r2SCAN+rVV10 predicts that PtBi2 (I4/mmm) has a calculated energy gap of 0.0 eV. Measurements on PtBi2 (β, Pa-3) find a band gap of 0 eV (a metal, no gap).
r2SCAN predicts that TiNb2O3 (P4/mmm, No. 123) has a calculated energy gap of 0.0 eV.
r2SCAN gives CoNi2N (Cmmm, No. 65) a calculated energy gap of 0.0 eV.
HSE06 gives Y3SbSe3 (I4132) a calculated energy gap of 0.9 eV.
r2SCAN gives MnRu3Ga4 (R-3m, No. 166) a calculated energy gap of 0.0 eV.
HSE06 gives EuZrSi2O7 (C2, No. 5) a calculated energy gap of 2.3 eV.
G0W0 with spin-orbit coupling gives ordered ZnBe4Se3.5S1.5 (P2, No. 3) a calculated energy gap of 4.1 eV.
HSE06 predicts that K2PtCl6-type Rb2ZrCl6 has a calculated energy gap of 4.8 eV.